Relaxed structures from a DFT study of these cases:
- a Si dangling bond (backed by three Si, a centre of the Pb family) with B in place of the Si near the interface of SiO2 on Si0.75Ge0.25(110) strained to Si
- a Si dangling bond (backed by three Si, a centre of the Pb family) near the interface of SiO2 on Si0.75Ge0.25(110) strained to Si

They can include metastable forms and reference structures, such as a clean host or a free molecule. Learned potentials proposed many of the starting structures, and made any amorphous part.

A periodic cell (BGe24H5O73Si127), relaxed in r2SCAN:
230
Lattice="10.8886 0 0 0 11.5491 0 -0.1192 0.8476 31.2664" pbc="T T T"
Si 1.513 4.114 0.525
Si 1.63 0.142 0.64
Si 7.926 2.146 0.631
Si 7.952 6.091 0.629
Si 2.861 6.093 0.687
Si 1.595 8.096 0.707
Si 6.608 0.198 0.847
Si 2.895 2.168 0.758
Si 6.686 4.133 0.838
Si 8.07 9.931 0.819
Si 6.682 8.05 0.85
B 2.419 9.892 1.123
Si 9.517 2.18 2.427
Si 0.014 4.12 2.431
Si 9.509 6.042 2.439
Si 0.043 0.268 2.506
Ge 0.038 7.978 2.587
Si 3.835 9.916 2.574
Si 9.535 9.927 2.633
Si 4.022 6.051 2.716
Si 5.28 0.223 2.751
Si 4.033 2.189 2.777
Ge 5.396 4.125 2.803
Ge 5.322 8.036 2.774
Si 8.151 2.173 4.429
Si 1.27 4.162 4.475
Si 8.184 6.067 4.463
Si 1.232 0.272 4.556
Si 6.744 0.279 4.582
Ge 2.603 2.204 4.638
Si 6.864 4.131 4.638
Si 2.656 6.047 4.603
Si 1.292 7.949 4.63
Si 6.783 7.965 4.642
Ge 2.635 9.905 4.644
Ge 8.163 9.908 4.601
Si 9.472 6.099 6.447
Si 10.836 0.248 6.512
Si 5.45 0.264 6.548
Ge 9.442 2.167 6.46
Si 5.472 4.145 6.54
Ge 10.841 4.154 6.472
Si 4.074 6.041 6.498
Ge 4.068 2.215 6.581
Si 5.426 7.971 6.564
Si 10.845 7.984 6.558
Si 4.082 9.902 6.558
Si 9.494 9.895 6.577
Ge 8.113 6.065 8.416
Ge 1.334 0.273 8.469
Si 6.78 0.27 8.481
Si 2.689 2.229 8.521
Si 8.115 2.193 8.459
Si 1.313 4.111 8.463
Si 6.765 4.105 8.486
Ge 2.706 6.049 8.465
Si 1.328 7.998 8.476
Si 6.739 8.007 8.519
Si 2.726 9.879 8.491
Si 8.133 9.902 8.496
Si 9.48 2.191 10.385
Si -0.021 4.089 10.402
Si 4.064 6.087 10.424
Ge 9.534 6.065 10.392
Si 0.009 8.022 10.432
Si 9.505 9.903 10.411
Ge 5.394 11.82 10.436
Si 10.846 11.823 10.436
Si 3.999 2.208 10.457
Ge 5.407 4.128 10.453
Si 5.418 7.989 10.472
Si 4.025 9.866 10.461
Si 8.125 2.195 12.316
Si 1.31 4.105 12.346
Si 2.671 2.192 12.392
Si 6.774 4.098 12.408
Ge 2.669 6.067 12.351
Ge 8.127 6.057 12.381
Si 1.3 8.023 12.407
Si 6.735 7.995 12.429
Si 2.7 9.904 12.414
Ge 8.153 9.902 12.383
Si 1.336 11.809 12.357
Si 6.766 11.838 12.394
Ge 9.513 2.22 14.249
Si 4.05 2.176 14.302
Si 5.42 4.076 14.331
Si 0.002 4.155 14.295
Ge 4.093 6.07 14.33
Si 9.522 6.067 14.307
Ge 0.01 11.785 14.348
Si 5.413 11.829 14.32
Si -0.035 7.984 14.355
Si 5.42 8.036 14.391
Si 4.026 9.923 14.386
Si 9.479 9.87 14.373
Si 1.451 4.103 16.155
Ge 8.075 6.057 16.201
Si 2.773 2.172 16.262
Ge 8.197 2.197 16.27
Si 6.734 4.095 16.27
Si 2.724 6.038 16.266
Si 8.075 9.913 16.262
Si 6.75 11.831 16.254
Si 1.349 11.852 16.336
Ge 1.301 7.976 16.365
Si 6.688 8.022 16.386
Si 2.707 9.926 16.377
Si 0.186 4.198 18.076
Si 9.514 5.944 18.061
Si 4.108 2.183 18.216
Si 9.662 2.329 18.182
Si 5.437 4.112 18.243
Si 4.031 5.996 18.207
Si 9.408 9.975 18.172
Si 5.45 11.801 18.214
Si 10.662 7.979 18.256
Si -0.036 11.816 18.265
Si 5.29 7.949 18.367
Si 4.001 9.977 18.382
H 3.182 2.169 19.39
O 8.619 2.754 19.389
O 8.595 5.508 19.366
O 1.044 4.343 19.495
O 6.435 11.742 19.537
O 6.38 4.111 19.606
O 3.094 6.003 19.561
O 8.527 10.114 19.565
O 0.853 11.588 19.633
O 6.111 7.681 19.794
O 3.126 10.277 19.761
Si 7.96 4.13 19.945
Si 1.91 5.347 20.435
Si 0.277 7.932 20.538
Si 7.426 10.872 20.468
Si 1.774 10.655 20.589
O 1.006 6.553 21.019
O 1.079 9.261 21.014
H 9.841 7.97 21.186
Si 6.121 8.196 21.323
O 6.651 9.726 21.309
O 8.276 4.127 21.504
O 8.088 11.907 21.518
O 2.518 4.524 21.673
O 4.638 8.22 21.993
O 1.977 11.477 21.955
O 7.001 7.221 22.294
O 3.12 2.117 22.592
O 4.973 4 22.582
Si 3.377 3.706 22.742
Si 7.717 0.848 23.015
O 6.623 2.028 23.022
Si 8.745 4.61 22.953
O 9.204 6.17 23.011
Si 2.107 0.993 23.162
O 9.991 3.733 23.458
Si 8.119 7.284 23.485
O 0.732 1.704 23.644
Si 6.103 3.433 23.613
Si 4.461 8.348 23.599
O 8.434 8.878 23.653
O 9.056 1.288 23.775
O 7.392 4.389 23.839
O 7.039 11.178 23.798
O 3.219 9.292 23.968
Si 10.233 2.303 24.185
O 4.142 6.876 24.216
O 5.836 8.936 24.238
O 2.951 4.077 24.27
Si 7.246 9.72 24.412
O 2.707 11.788 24.468
H 0.389 9.217 24.822
O 0.803 10.082 24.83
O 7.849 6.86 25.048
Si 2.403 10.274 24.967
O 5.356 3.296 25.054
Si 3.908 3.825 25.564
Si 3.628 6.722 25.749
O 10.141 2.547 25.793
O 2.024 6.999 25.832
O 7.612 9.911 25.974
O 10.306 7.184 26.134
O 4.01 5.258 26.32
Si 8.828 6.493 26.29
O 9.102 4.9 26.352
O 3.272 2.712 26.527
O 2.885 10.028 26.499
H 6.735 12.254 26.521
O 4.396 7.861 26.588
Si 0.829 7.017 26.92
Si 9.479 3.447 26.965
Si 6.809 10.879 27.014
O 5.333 10.288 27.205
Si 4.089 9.291 27.287
O 8.132 2.815 27.619
O 8.14 7.051 27.638
O 1.374 1.344 27.778
O 0.91 5.679 27.789
Si 2.664 2.291 27.948
O 1.054 8.209 27.97
O 10.476 3.568 28.241
O 7.533 10.838 28.459
O 9.912 12.016 28.598
O 3.747 1.473 28.834
O 2.191 3.619 28.754
Si 0.808 4.453 28.812
O 3.85 8.91 28.847
O 9.754 9.414 28.754
O 7.362 4.964 28.925
Si 0.605 12.09 28.944
Si 7.452 3.363 28.986
Si 7.421 6.564 28.994
O 1.218 10.598 28.972
O 5.938 2.825 29.077
O 5.921 7.177 29.092
Si 0.439 9.189 29.074
Si 8.982 10.791 29.124
Si 4.805 2.045 29.912
Si 4.761 8.02 29.853
O 8.307 2.92 30.304
O 0.566 4.922 30.343
O 8.313 6.994 30.293
O 0.79 1.181 30.423
O 0.596 8.68 30.596
O 3.782 7.005 30.658
O 8.875 10.889 30.728
O 5.5 0.869 30.777
O 4.01 3.037 30.914
O 5.488 9.047 30.867
H 5.596 5.022 30.984

A periodic cell (BGe24H5O73Si127), relaxed in HSE06:
230
Lattice="10.8886 0 0 0 11.5491 0 -0.1192 0.8476 31.2664" pbc="T T T"
Si 1.514 4.1 0.545
Si 7.952 6.084 0.646
Si 1.63 0.136 0.676
Si 7.927 2.143 0.659
Si 2.861 6.084 0.701
Si 1.596 8.082 0.727
Si 2.898 2.159 0.786
Si 8.059 9.926 0.834
Si 6.604 0.198 0.871
Si 6.688 4.128 0.863
Si 6.679 8.04 0.866
B 2.42 9.882 1.156
Si 0.012 4.113 2.447
Si 0.038 0.261 2.527
Si 9.518 2.173 2.451
Si 9.508 6.033 2.454
Ge 0.037 7.971 2.602
Si 3.84 9.907 2.604
Si 9.532 9.92 2.643
Si 4.019 6.041 2.73
Si 5.278 0.215 2.773
Si 4.037 2.182 2.8
Ge 5.398 4.12 2.828
Ge 5.32 8.025 2.791
Si 8.15 2.164 4.444
Si 1.269 4.157 4.486
Si 8.187 6.059 4.475
Si 1.227 0.262 4.572
Si 6.744 0.271 4.598
Si 2.655 6.039 4.615
Si 1.291 7.939 4.646
Ge 8.164 9.899 4.612
Ge 2.598 2.196 4.653
Si 6.87 4.124 4.658
Si 6.786 7.954 4.657
Ge 2.631 9.897 4.664
Si 10.834 0.237 6.525
Ge 9.442 2.156 6.472
Ge 10.84 4.146 6.483
Si 4.077 6.032 6.505
Si 9.473 6.093 6.455
Si 5.452 0.255 6.561
Ge 4.071 2.207 6.592
Si 5.475 4.138 6.552
Si 5.426 7.962 6.574
Si 10.845 7.976 6.569
Si 4.087 9.893 6.571
Si 9.495 9.884 6.588
Ge 8.113 6.057 8.421
Ge 1.337 0.263 8.476
Si 6.783 0.261 8.489
Si 2.69 2.221 8.529
Si 8.115 2.184 8.468
Si 1.315 4.101 8.47
Si 6.766 4.095 8.494
Ge 2.707 6.041 8.47
Si 1.33 7.991 8.482
Si 6.739 8.001 8.526
Si 2.73 9.868 8.499
Si 8.134 9.893 8.503
Si 9.482 2.181 10.389
Si -0.019 4.078 10.406
Si 4.067 6.081 10.428
Ge 9.539 6.058 10.394
Si 0.013 8.017 10.434
Si 9.507 9.895 10.413
Ge 5.394 11.811 10.441
Si 10.846 11.815 10.44
Si 3.999 2.199 10.463
Ge 5.407 4.119 10.458
Si 5.42 7.981 10.477
Si 4.027 9.855 10.467
Si 8.127 2.188 12.315
Si 1.313 4.096 12.346
Si 2.671 2.182 12.392
Si 6.777 4.088 12.409
Ge 8.13 6.049 12.381
Ge 2.669 6.061 12.351
Si 1.302 8.019 12.407
Si 6.737 7.988 12.432
Si 2.703 9.896 12.415
Ge 8.155 9.895 12.385
Si 1.339 11.799 12.355
Si 6.769 11.832 12.397
Ge 9.519 2.213 14.244
Si 4.053 2.167 14.295
Si 0.007 4.15 14.292
Si 5.42 4.066 14.323
Ge 4.097 6.063 14.328
Si 9.529 6.061 14.302
Ge 0.014 11.774 14.344
Si 5.414 11.822 14.318
Si -0.031 7.977 14.352
Si 5.423 8.032 14.392
Si 4.028 9.917 14.383
Si 9.48 9.859 14.374
Si 1.46 4.095 16.147
Ge 8.074 6.053 16.19
Si 6.753 11.823 16.247
Si 2.779 2.164 16.252
Ge 8.201 2.19 16.263
Si 6.74 4.086 16.253
Si 2.728 6.032 16.265
Si 8.075 9.906 16.258
Si 1.357 11.845 16.327
Ge 1.302 7.969 16.362
Si 6.687 8.018 16.387
Si 2.709 9.92 16.37
Si 9.517 5.935 18.046
Si 0.194 4.195 18.064
Si 4.118 2.176 18.199
Si 9.673 2.326 18.168
Si 5.45 4.1 18.222
Si 4.04 5.98 18.2
Si 10.654 7.974 18.246
Si 9.409 9.975 18.165
Si -0.029 11.812 18.249
Si 5.452 11.791 18.205
Si 5.284 7.943 18.368
Si 3.998 9.973 18.375
O 8.603 5.493 19.348
H 3.196 2.17 19.371
O 8.642 2.746 19.383
O 1.046 4.341 19.483
O 6.43 11.725 19.528
O 6.396 4.091 19.577
O 3.116 5.964 19.558
O 8.536 10.128 19.558
O 0.856 11.59 19.617
O 3.124 10.285 19.749
O 6.096 7.681 19.797
Si 7.971 4.118 19.927
Si 1.917 5.335 20.425
Si 0.285 7.927 20.523
Si 7.427 10.869 20.461
Si 1.772 10.657 20.574
O 1.027 6.556 20.992
O 1.081 9.259 20.984
H 9.859 7.956 21.189
Si 6.123 8.193 21.326
O 6.664 9.715 21.297
O 8.275 4.122 21.487
O 8.073 11.905 21.516
O 2.5 4.517 21.675
O 1.953 11.469 21.948
O 4.647 8.225 22.003
O 7.001 7.22 22.296
O 3.079 2.107 22.583
O 4.949 3.968 22.575
Si 3.353 3.689 22.739
Si 8.724 4.597 22.941
Si 7.701 0.832 23.015
O 6.609 2.011 23.029
O 9.189 6.154 23.008
Si 2.075 0.982 23.157
O 9.957 3.712 23.46
Si 8.113 7.27 23.492
O 0.701 1.686 23.645
Si 6.083 3.417 23.605
Si 4.466 8.347 23.607
O 8.434 8.861 23.661
O 9.034 1.269 23.785
O 7.363 4.384 23.812
O 7.027 11.156 23.787
O 3.238 9.305 23.973
Si 10.207 2.288 24.19
O 4.119 6.883 24.22
O 5.845 8.913 24.25
O 2.941 4.059 24.269
Si 7.248 9.706 24.413
O 2.685 11.787 24.462
H 0.425 9.183 24.819
O 0.818 10.054 24.85
O 5.345 3.288 25.049
Si 2.413 10.274 24.973
O 7.857 6.845 25.055
Si 3.9 3.816 25.56
O 10.118 2.538 25.796
Si 3.615 6.717 25.752
O 2.014 6.984 25.852
O 7.62 9.917 25.968
O 10.301 7.162 26.16
O 4.005 5.251 26.306
Si 8.823 6.478 26.305
O 9.088 4.886 26.365
O 3.27 2.711 26.534
O 2.913 10.037 26.499
H 6.717 12.248 26.516
O 4.384 7.85 26.594
Si 0.824 7.014 26.944
Si 9.476 3.44 26.977
Si 6.817 10.876 27.011
O 5.356 10.261 27.219
Si 4.102 9.281 27.293
O 8.141 2.81 27.654
O 8.13 7.033 27.651
O 1.39 1.341 27.811
O 0.914 5.698 27.839
Si 2.675 2.295 27.96
O 1.046 8.222 27.973
O 10.492 3.572 28.233
O 7.557 10.851 28.444
O 9.932 12.016 28.634
O 3.766 1.488 28.841
O 2.2 3.625 28.755
Si 0.814 4.45 28.828
O 9.761 9.419 28.785
O 3.864 8.899 28.851
Si 7.464 3.36 29.019
O 7.368 4.957 28.953
Si 7.42 6.555 29.013
O 1.23 10.594 28.994
Si 0.623 12.085 28.975
O 5.952 2.825 29.117
O 5.92 7.16 29.111
Si 0.445 9.191 29.091
Si 8.988 10.796 29.14
Si 4.81 2.05 29.936
Si 4.762 8.008 29.866
O 8.315 2.924 30.339
O 8.306 6.987 30.311
O 0.573 4.89 30.366
O 0.81 1.165 30.454
O 0.612 8.677 30.608
O 3.777 7.004 30.673
O 8.846 10.89 30.737
O 5.494 0.874 30.805
O 4.002 3.03 30.935
O 5.49 9.029 30.881
H 5.594 5.012 31.013

A periodic cell (BGe24H5O73Si127, charge -1, net moment 1 μB), relaxed in HSE06:
230
Lattice="10.8886 0 0 0 11.5491 0 -0.1192 0.8476 31.2664" pbc="T T T"
Si 1.529 4.106 0.566
Si 1.644 0.107 0.685
Si 7.921 2.158 0.672
Si 2.85 6.112 0.71
Si 7.95 6.085 0.661
Si 1.621 8.131 0.733
Si 2.886 2.143 0.794
Si 8.066 9.933 0.848
Si 6.613 0.207 0.875
Si 6.677 4.135 0.869
Si 6.691 8.045 0.874
B 2.484 9.894 1.082
Si 0.035 0.287 2.49
Si 9.504 2.182 2.469
Si 0.003 4.119 2.454
Si 9.499 6.036 2.473
Si 3.828 9.915 2.549
Ge 0.04 7.957 2.562
Si 9.556 9.925 2.642
Si 4.026 6.052 2.729
Si 5.278 0.205 2.771
Si 4.044 2.18 2.798
Ge 5.391 4.125 2.839
Ge 5.318 8.05 2.789
Si 1.226 0.252 4.542
Si 8.135 2.178 4.454
Si 1.276 4.162 4.482
Si 8.178 6.06 4.481
Si 6.743 0.274 4.594
Ge 2.593 2.191 4.644
Si 2.651 6.054 4.608
Si 1.291 7.958 4.617
Si 6.787 7.961 4.65
Ge 2.663 9.903 4.623
Ge 8.169 9.906 4.601
Si 6.859 4.13 4.67
Si 10.841 0.239 6.504
Ge 9.448 2.158 6.467
Ge 10.844 4.151 6.478
Si 4.073 6.043 6.499
Si 9.48 6.1 6.451
Si 10.853 7.984 6.549
Si 5.447 0.255 6.556
Ge 4.065 2.207 6.584
Si 5.461 4.144 6.555
Si 5.423 7.974 6.567
Si 4.073 9.899 6.566
Si 9.498 9.889 6.579
Ge 8.114 6.064 8.413
Ge 1.336 0.265 8.464
Si 6.783 0.267 8.481
Si 2.689 2.223 8.524
Si 8.117 2.189 8.461
Si 1.317 4.106 8.466
Si 6.766 4.101 8.488
Ge 2.705 6.05 8.465
Si 1.327 7.999 8.473
Si 6.737 8.008 8.518
Si 2.732 9.872 8.499
Si 8.135 9.899 8.495
Si 9.481 2.187 10.384
Si -0.019 4.084 10.401
Si 4.067 6.088 10.42
Ge 9.538 6.064 10.387
Si 0.012 8.024 10.427
Si 9.506 9.902 10.407
Ge 5.395 11.816 10.435
Si 10.847 11.82 10.431
Si 3.998 2.204 10.457
Ge 5.408 4.125 10.453
Si 5.421 7.988 10.472
Si 4.025 9.861 10.466
Si 8.127 2.194 12.31
Si 1.313 4.102 12.342
Ge 2.67 6.068 12.345
Si 1.339 11.805 12.348
Si 2.671 2.188 12.388
Si 6.776 4.095 12.405
Ge 8.131 6.055 12.376
Si 1.301 8.026 12.401
Si 6.736 7.994 12.428
Si 2.704 9.902 12.415
Ge 8.156 9.901 12.38
Si 6.768 11.838 12.393
Ge 9.52 2.219 14.24
Si 4.052 2.173 14.292
Si 5.421 4.073 14.32
Si 0.009 4.157 14.289
Ge 4.097 6.07 14.324
Si 9.528 6.067 14.299
Si -0.03 7.984 14.347
Ge 0.015 11.78 14.338
Si 5.416 11.828 14.316
Si 5.424 8.039 14.39
Si 4.028 9.923 14.384
Si 9.48 9.865 14.37
Si 1.46 4.102 16.145
Ge 8.075 6.06 16.188
Si 6.754 11.829 16.246
Si 2.781 2.171 16.25
Ge 8.202 2.196 16.26
Si 6.74 4.092 16.25
Si 2.73 6.038 16.262
Si 8.076 9.912 16.256
Si 1.357 11.852 16.323
Ge 1.303 7.976 16.358
Si 6.686 8.024 16.387
Si 2.711 9.926 16.372
Si 9.517 5.941 18.044
Si 0.195 4.201 18.062
Si 4.121 2.182 18.197
Si 9.673 2.332 18.165
Si 5.453 4.107 18.219
Si 4.042 5.986 18.198
Si 10.655 7.98 18.243
Si 9.41 9.982 18.162
Si -0.028 11.82 18.244
Si 5.455 11.797 18.204
Si 5.286 7.949 18.369
Si 3.998 9.981 18.376
H 3.202 2.177 19.372
O 8.645 2.752 19.383
O 8.607 5.499 19.35
O 1.045 4.347 19.483
O 6.431 11.73 19.53
O 6.399 4.098 19.576
O 3.119 5.967 19.558
O 8.54 10.136 19.558
O 0.857 11.598 19.614
O 6.096 7.685 19.801
O 3.127 10.296 19.753
Si 7.974 4.124 19.927
Si 1.917 5.341 20.424
Si 0.284 7.934 20.518
Si 7.43 10.874 20.462
Si 1.771 10.666 20.572
O 1.029 6.564 20.989
O 1.081 9.267 20.978
H 9.861 7.961 21.187
Si 6.125 8.198 21.329
O 6.668 9.72 21.296
O 8.275 4.127 21.487
O 8.076 11.91 21.517
O 2.499 4.525 21.676
O 1.945 11.478 21.946
O 4.649 8.232 22.006
O 7.004 7.224 22.298
O 3.071 2.115 22.578
O 4.947 3.969 22.571
Si 3.351 3.696 22.741
Si 8.722 4.601 22.943
Si 7.702 0.835 23.017
O 6.611 2.016 23.026
O 9.189 6.158 23.007
Si 2.07 0.989 23.158
O 9.953 3.713 23.461
Si 8.117 7.275 23.497
O 0.697 1.693 23.648
Si 6.08 3.42 23.604
Si 4.467 8.353 23.612
O 8.436 8.867 23.658
O 9.033 1.272 23.789
O 7.359 4.391 23.808
O 7.024 11.158 23.781
O 3.245 9.32 23.972
Si 10.203 2.293 24.2
O 4.112 6.889 24.216
O 5.851 8.913 24.249
O 2.941 4.064 24.269
Si 7.252 9.711 24.415
O 2.687 11.794 24.456
O 0.824 10.068 24.845
O 5.342 3.287 25.044
H 0.407 9.214 24.953
Si 2.419 10.283 24.979
O 7.863 6.85 25.058
Si 3.899 3.819 25.563
O 10.114 2.547 25.801
Si 3.614 6.722 25.754
O 2.012 6.979 25.856
O 7.633 9.925 25.964
O 10.304 7.171 26.161
O 4.014 5.256 26.301
Si 8.826 6.485 26.316
O 9.093 4.892 26.367
O 3.268 2.715 26.531
O 2.923 10.044 26.499
H 6.73 12.251 26.518
O 4.385 7.859 26.582
Si 9.477 3.448 26.992
Si 0.825 7.021 26.955
Si 6.83 10.88 27.017
O 5.367 10.264 27.202
Si 4.111 9.287 27.298
O 8.143 2.816 27.661
O 8.133 7.043 27.657
O 1.389 1.36 27.811
O 0.903 5.712 27.855
Si 2.677 2.305 27.968
O 1.052 8.243 27.958
O 10.498 3.583 28.239
O 7.57 10.85 28.443
O 9.936 12.025 28.636
O 2.209 3.646 28.745
O 3.776 1.501 28.835
Si 0.819 4.46 28.847
O 3.877 8.902 28.848
O 9.773 9.427 28.788
O 7.376 4.965 28.94
Si 7.46 3.369 29.03
Si 7.419 6.561 29.023
O 1.236 10.609 28.964
Si 0.629 12.099 28.984
O 5.945 2.846 29.112
O 5.916 7.159 29.102
Si 0.462 9.205 29.096
Si 9 10.802 29.15
Si 4.813 2.058 29.944
Si 4.769 8.014 29.877
O 8.311 2.938 30.346
O 8.304 6.987 30.319
O 0.581 4.891 30.38
O 0.819 1.18 30.453
O 0.64 8.687 30.6
O 3.783 7.018 30.682
O 8.848 10.896 30.742
O 5.526 0.889 30.791
O 4 3.03 30.942
O 5.527 9.031 30.867
H 5.58 5.023 31.021

A periodic cell (BGe24H5O73Si127, charge -2), relaxed in HSE06:
230
Lattice="10.8886 0 0 0 11.5491 0 -0.1192 0.8476 31.2664" pbc="T T T"
Si 1.522 4.101 0.575
Si 1.637 0.101 0.697
Si 7.908 2.157 0.676
Si 2.846 6.106 0.717
Si 7.939 6.075 0.664
Si 1.617 8.127 0.742
Si 2.878 2.138 0.802
Si 6.605 0.202 0.874
Si 6.66 4.13 0.87
Si 6.684 8.038 0.875
Si 8.057 9.928 0.853
B 2.458 9.89 1.115
Si 0.023 0.278 2.485
Si 9.487 2.176 2.475
Si -0.008 4.111 2.459
Si 9.484 6.027 2.475
Si 3.827 9.91 2.53
Ge 0.027 7.95 2.551
Si 9.548 9.918 2.641
Si 4.021 6.047 2.733
Si 5.274 0.2 2.77
Si 4.037 2.174 2.802
Ge 5.385 4.119 2.847
Ge 5.312 8.044 2.788
Si 1.224 0.236 4.528
Si 8.127 2.176 4.461
Si 1.272 4.154 4.483
Si 8.169 6.057 4.487
Si 6.737 0.272 4.595
Ge 2.583 2.18 4.647
Si 2.643 6.051 4.609
Si 1.284 7.957 4.603
Ge 2.67 9.893 4.61
Ge 8.162 9.9 4.603
Si 6.854 4.128 4.681
Si 6.776 7.956 4.652
Si 10.845 0.233 6.496
Ge 9.451 2.154 6.467
Ge 10.843 4.151 6.482
Si 4.071 6.042 6.499
Si 9.478 6.098 6.453
Si 10.852 7.981 6.54
Si 5.447 0.252 6.561
Ge 4.064 2.204 6.581
Si 5.456 4.144 6.56
Si 5.417 7.974 6.57
Si 4.073 9.902 6.577
Si 9.497 9.887 6.581
Ge 8.111 6.067 8.415
Ge 1.335 0.26 8.461
Si 6.783 0.264 8.481
Si 2.687 2.22 8.523
Si 8.119 2.186 8.464
Si 1.319 4.108 8.467
Si 6.769 4.101 8.486
Ge 2.705 6.053 8.467
Si 1.325 8.003 8.466
Si 6.732 8.014 8.514
Si 2.736 9.872 8.505
Si 8.136 9.899 8.497
Si 9.489 2.187 10.384
Si -0.016 4.083 10.402
Ge 5.408 4.122 10.45
Si 4.076 6.093 10.424
Ge 9.548 6.069 10.386
Si 0.019 8.03 10.423
Si 9.511 9.904 10.401
Si -0.034 11.82 10.431
Ge 5.396 11.809 10.433
Si 4.002 2.2 10.453
Si 5.424 7.994 10.472
Si 4.02 9.857 10.461
Si 8.132 2.194 12.309
Si 1.32 4.106 12.337
Ge 2.678 6.073 12.348
Si 1.351 11.803 12.346
Si 2.678 2.189 12.385
Si 6.782 4.097 12.4
Ge 8.134 6.06 12.373
Si 1.306 8.031 12.394
Si 6.736 7.997 12.427
Si 2.717 9.898 12.419
Ge 8.16 9.903 12.378
Si 6.769 11.842 12.392
Ge 9.534 2.222 14.233
Si 4.064 2.179 14.288
Si 5.431 4.081 14.317
Si 0.016 4.163 14.282
Ge 4.11 6.08 14.321
Si 9.539 6.073 14.291
Si -0.024 7.99 14.337
Ge 0.027 11.781 14.338
Si 5.424 11.833 14.321
Si 5.431 8.052 14.394
Si 4.034 9.934 14.4
Si 9.488 9.872 14.37
Si 1.47 4.108 16.136
Si 2.79 2.176 16.245
Si 6.755 4.1 16.242
Ge 8.088 6.069 16.183
Si 6.759 11.833 16.249
Ge 8.215 2.201 16.255
Si 2.738 6.045 16.26
Ge 1.313 7.986 16.35
Si 8.085 9.919 16.256
Si 1.366 11.857 16.322
Si 6.697 8.034 16.389
Si 2.723 9.936 16.383
Si 9.529 5.945 18.036
Si 0.205 4.206 18.052
Si 4.129 2.188 18.19
Si 9.686 2.339 18.158
Si 5.463 4.111 18.206
Si 4.053 5.991 18.191
Si 10.666 7.986 18.234
Si 9.421 9.989 18.157
Si -0.017 11.826 18.24
Si 5.458 11.797 18.201
Si 5.296 7.956 18.359
Si 3.999 9.983 18.382
H 3.213 2.189 19.368
O 8.661 2.756 19.386
O 8.624 5.503 19.351
O 1.057 4.356 19.477
O 6.431 11.731 19.536
O 6.41 4.103 19.567
O 3.144 5.965 19.565
O 8.55 10.141 19.558
O 0.867 11.605 19.616
O 6.099 7.686 19.8
O 3.141 10.299 19.776
Si 7.984 4.128 19.917
Si 1.929 5.349 20.415
Si 0.291 7.937 20.505
Si 7.436 10.874 20.456
Si 1.774 10.668 20.573
O 1.045 6.573 20.984
O 1.077 9.273 20.982
H 9.869 7.955 21.182
Si 6.129 8.2 21.323
O 6.68 9.719 21.3
O 8.27 4.131 21.484
O 8.08 11.909 21.519
O 2.496 4.529 21.676
O 4.654 8.238 22.006
O 1.937 11.477 21.955
O 7.002 7.224 22.301
O 3.066 2.117 22.581
O 4.945 3.967 22.569
Si 3.348 3.698 22.736
Si 8.719 4.601 22.937
Si 7.701 0.834 23.014
O 6.607 2.012 23.027
O 9.188 6.156 23.01
Si 2.066 0.99 23.16
O 9.949 3.713 23.46
Si 8.115 7.274 23.496
Si 6.078 3.418 23.601
Si 4.47 8.355 23.61
O 0.694 1.694 23.656
O 8.438 8.865 23.66
O 9.029 1.273 23.793
O 7.357 4.387 23.807
O 7.025 11.157 23.784
O 3.249 9.323 23.973
Si 10.198 2.295 24.202
O 4.109 6.891 24.213
O 2.94 4.068 24.266
O 5.852 8.912 24.254
Si 7.254 9.71 24.415
O 2.686 11.799 24.461
O 0.828 10.065 24.843
H 0.419 9.204 24.921
O 5.339 3.286 25.042
Si 2.422 10.286 24.979
O 7.858 6.849 25.058
Si 3.896 3.818 25.56
Si 3.609 6.721 25.749
O 10.107 2.549 25.803
O 2.006 6.972 25.851
O 7.637 9.924 25.963
O 10.298 7.165 26.159
O 4.013 5.256 26.296
Si 8.819 6.484 26.318
O 9.083 4.891 26.369
O 3.261 2.716 26.526
O 2.926 10.047 26.498
H 6.731 12.245 26.519
O 4.378 7.859 26.578
Si 9.469 3.447 26.996
Si 0.82 7.019 26.953
Si 6.833 10.875 27.019
O 5.37 10.256 27.2
Si 4.11 9.284 27.299
O 8.137 2.812 27.664
O 8.125 7.045 27.656
O 1.382 1.361 27.809
O 0.897 5.712 27.855
O 1.051 8.245 27.948
Si 2.672 2.305 27.965
O 10.492 3.585 28.239
O 7.573 10.843 28.443
O 9.935 12.021 28.639
O 2.205 3.649 28.737
O 3.773 1.5 28.826
Si 0.814 4.46 28.85
O 3.873 8.899 28.846
O 9.776 9.424 28.789
O 7.369 4.963 28.926
Si 7.451 3.367 29.032
Si 7.409 6.559 29.023
O 1.238 10.608 28.953
Si 0.629 12.097 28.986
O 5.934 2.849 29.107
O 5.904 7.151 29.095
Si 0.466 9.203 29.096
Si 9.001 10.797 29.157
Si 4.805 2.056 29.943
Si 4.762 8.008 29.879
O 8.303 2.94 30.346
O 8.293 6.981 30.317
O 0.578 4.891 30.38
O 0.824 1.175 30.452
O 0.651 8.682 30.594
O 3.771 7.015 30.679
O 8.843 10.889 30.745
O 5.526 0.886 30.78
O 3.986 3.022 30.937
O 5.528 9.025 30.858
H 5.56 5.018 31.023
